Simulation summary

formula & space group & case & theory & remark & volume [Å³/atom] \\
\hline
Fe2Ga2Ge & P-3m1 & - & r2SCAN+rVV10 & not the ground state & 14.6 \\
rhombohedral Al$_{4}$BNAs$_{4}$ & R3m, No. 160 & - & mBEEF & - & 18.2 \\
trigonal YScAlN$_{3}$ & P3m1, No. 156 & - & DFT (PBEsol) & - & 11.2 \\
tetragonal LiLa$_{2}$CuO$_{2}$Se$_{2}$ & P$\bar{4}$m2, No. 115 & - & DFT (PBEsol) & - & 17.7 \\
CaCu2SiSe4 & I-42m & - & DFT (r2SCAN) & - & 23.1 \\
rhombohedral Zr$_{2}$PtNiGe$_{2}$ & R3m, No. 160 & - & TPSS & - & 18.2 \\
rhombohedral Sn$_{2}$Si$_{3}$C$_{4}$Ge & R3m, No. 160 & - & hybrid DFT (HSE06) & - & 14.4 \\
rhombohedral Sn$_{3}$MgSe$_{2}$Te$_{2}$ & R3m, No. 160 & - & r2SCANh+SOC & - & 29.2 \\
orthorhombic Ba$_{4}$AsCl$_{5}$ & Immm, No. 71 & - & hybrid DFT (HSE06) & - & 36.8 \\
tetragonal BeCN$_{2}$ & I$\bar{4}$m2, No. 119 & -1% [001] uniaxial strain & DFT-LDA & - & 9.1 \\
monoclinic Ag$_{2}$Ga$_{2}$S$_{3}$Te & C2, No. 5 & - & DFT (PBEsol) & - & 22.9 \\
tetragonal ordered GaP$_{0.2}$As$_{0.8}$ & I$\bar{4}$, No. 82 & - & DFT-LDA & - & 21.6 \\
Lu4CS3 & I4/mmm & - & DFT (PBEsol) & - & 17.8 \\
ZnPd2In & P4/mmm & - & DFT (PBEsol) & - & 15.5 \\
tetragonal La$_{2}$TaNb$_{3}$Ru$_{6}$ & I4mm, No. 107 & - & PET-OMat-S (machine-learned potential) & - & 18.3 \\
tetragonal ordered Ga$_{0.5}$Al$_{0.5}$N & P4/mmm, No. 123 & under 12 GPa pressure & DFT (r2SCAN) & - & 8.5 \\